DFT results

[r2SCAN+U] CrSbO4 [Cmmm], at 600 K: lattice thermal conductivity κ_L = 22 W/(m K), lattice thermal conductivity κ_pure of isotopically pure material = 22 W/(m K), κ_ph with boundary scattering for 100 nm grains = 14 W/(m K), lattice contribution to the thermal diffusivity = 6.3 mm²/s, C_V = 3.47 MJ/(m³ K), specific-heat-weighted anharmonic phonon linewidth in percent of frequency = 1.4
[DFT (r2SCAN)] CaTi4(AsO4)6 [R-3], at 300 K: lattice thermal conductivity κ_L = 1.7 W/(m K), lattice thermal conductivity κ_pure of isotopically pure material = 1.7 W/(m K), κ_ph with boundary scattering for 100 nm grains = 1.5 W/(m K), lattice contribution to the thermal diffusivity = 0.79 mm²/s, C_V = 2.14 MJ/(m³ K), specific-heat-weighted anharmonic phonon linewidth in percent of frequency = 3.8
[DFT (r2SCAN)] beryllium selenide (BeSe) [P42/mnm, #136], at 300 K: lattice thermal conductivity κ_L = 39 W/(m K), lattice thermal conductivity κ_pure of isotopically pure material = 51 W/(m K), κ_ph with boundary scattering for 100 nm grains = 18 W/(m K), lattice contribution to the thermal diffusivity = 21 mm²/s, C_V = 1.85 MJ/(m³ K), specific-heat-weighted anharmonic phonon linewidth in percent of frequency = 0.46
[r2SCAN+U] alpha-cobalt metavanadate [C2/m, #12], at 300 K: lattice thermal conductivity along the a axis = 4.0 W/(m K), phonon thermal conductivity along b = 6.7 W/(m K), κ_L along c = 3.9 W/(m K)
[r2SCAN+U] MgNi2O4 [I41/a], at 600 K: lattice thermal conductivity κ_L = 10 W/(m K), lattice thermal conductivity κ_pure of isotopically pure material = 10 W/(m K), κ_ph with boundary scattering for 100 nm grains = 6.9 W/(m K), lattice contribution to the thermal diffusivity = 2.6 mm²/s, C_V = 3.83 MJ/(m³ K), specific-heat-weighted anharmonic phonon linewidth in percent of frequency = 2.1
[DFT (r2SCAN)] zinc carbonate (ZnCO3) [Pnma, #62], at 600 K: lattice thermal conductivity κ_L = 1.9 W/(m K), lattice thermal conductivity κ_pure of isotopically pure material = 1.9 W/(m K), κ_ph with boundary scattering for 100 nm grains = 1.7 W/(m K), lattice contribution to the thermal diffusivity = 0.53 mm²/s, C_V = 3.56 MJ/(m³ K), specific-heat-weighted anharmonic phonon linewidth in percent of frequency = 7.3
[DFT (r2SCAN)] CaMn2P2 [P-3m1], at 600 K: lattice thermal conductivity along the a axis = 5.1 W/(m K), phonon thermal conductivity along b = 5.1 W/(m K), κ_L along c = 4.4 W/(m K)
[DFT (r2SCAN)] InGaO3 [R-3, #148], at 600 K: lattice thermal conductivity κ_L = 5.4 W/(m K), lattice thermal conductivity κ_pure of isotopically pure material = 5.4 W/(m K), κ_ph with boundary scattering for 100 nm grains = 3.8 W/(m K), lattice contribution to the thermal diffusivity = 1.6 mm²/s, C_V = 3.47 MJ/(m³ K), specific-heat-weighted anharmonic phonon linewidth in percent of frequency = 4.7
[DFT (r2SCAN)] Fe3Al2Si3 [P-1, #2], at 300 K: lattice thermal conductivity κ_L = 11 W/(m K), lattice thermal conductivity κ_pure of isotopically pure material = 11 W/(m K), κ_ph with boundary scattering for 100 nm grains = 7.2 W/(m K), lattice contribution to the thermal diffusivity = 4.0 mm²/s, C_V = 2.85 MJ/(m³ K), specific-heat-weighted anharmonic phonon linewidth in percent of frequency = 0.76
[r2SCAN+rVV10] ordered MgTe0.8Se0.2 [P3m1, #156], at 300 K: lattice thermal conductivity κ_L = 7.5 W/(m K), lattice thermal conductivity κ_pure of isotopically pure material = 7.8 W/(m K), κ_ph with boundary scattering for 100 nm grains = 4.0 W/(m K), lattice contribution to the thermal diffusivity = 6.2 mm²/s, C_V = 1.22 MJ/(m³ K), specific-heat-weighted anharmonic phonon linewidth in percent of frequency = 1.1
[DFT (r2SCAN)] MgSe2O5 [Pbcn], at 300 K: lattice thermal conductivity along the a axis = 3.8 W/(m K), phonon thermal conductivity along b = 2.3 W/(m K), κ_L along c = 3.1 W/(m K)
[r2SCAN+rVV10] InSbSe4 [P2/m, #10], at 600 K: lattice thermal conductivity along the a axis = 0.52 W/(m K), phonon thermal conductivity along b = 3.2 W/(m K), κ_L along c = 2.8 W/(m K)
[r2SCAN+U] Fe3B7O13Cl [R3c], at 600 K: lattice thermal conductivity κ_L = 5.2 W/(m K), lattice thermal conductivity κ_pure of isotopically pure material = 5.2 W/(m K), κ_ph with boundary scattering for 100 nm grains = 3.7 W/(m K), lattice contribution to the thermal diffusivity = 1.5 mm²/s, C_V = 3.56 MJ/(m³ K), specific-heat-weighted anharmonic phonon linewidth in percent of frequency = 2.0
[DFT (r2SCAN)] Zn2SnGeN4 [Pmn21, #31], at 300 K: lattice thermal conductivity κ_L = 45 W/(m K), lattice thermal conductivity κ_pure of isotopically pure material = 48 W/(m K), κ_ph with boundary scattering for 100 nm grains = 13 W/(m K), lattice contribution to the thermal diffusivity = 18 mm²/s, C_V = 2.47 MJ/(m³ K), specific-heat-weighted anharmonic phonon linewidth in percent of frequency = 0.57
[DFT (r2SCAN)] LaZrSbO6 [P312, #149], at 600 K: lattice thermal conductivity along the a axis = 3.0 W/(m K), phonon thermal conductivity along b = 3.0 W/(m K), κ_L along c = 2.3 W/(m K)
[DFT (r2SCAN)] HgP2 [Pna21, #33], at 300 K: lattice thermal conductivity along the a axis = 2.0 W/(m K), phonon thermal conductivity along b = 1.3 W/(m K), κ_L along c = 2.4 W/(m K)